First-principles data

α-cristobalite SiO2(101) with 4.9 NH2 per nm², reaction N-H* + HfCl4 → N-HfCl3* + HCl (first ligand exchange), 1.63 nm² cell by RPBE//r²SCAN+rVV10 (remark: r2SCAN+rVV10 missed its lab check on barriers; the surface is metastable, as it has a lower form) -> transition-state energy relative to the adsorbed state 1.13 eV, ΔE‡ measured from the infinitely separated reactants 1.08 eV, E_a,rev (from adsorbed products) 0.17 eV, overall barrier height, largest energy difference between any state and a later, higher one, counting desorption 1.13 eV
(2×1) Si(100) with F on every dimer atom, one each, etch step (*Ge)2SiF2 + HF(g) → (*Ge)SiF3 + *GeH (HF breaking the Si-Ge back bond; once the site has reacted with 1 F2; Ge in place of two of the site's Si neighbours), 1.18 nm² surface cell by RPBE//r²SCAN+rVV10 (remark: r2SCAN+rVV10 missed its lab check on barriers) -> ΔE‡ relative to the adsorbed state 1.30 eV, relative energy of the transition state, with the separated reactants as zero 1.37 eV, barrier height for the reverse reaction 1.97 eV, overall barrier height, max(E_j − E_i) for state j after state i 1.37 eV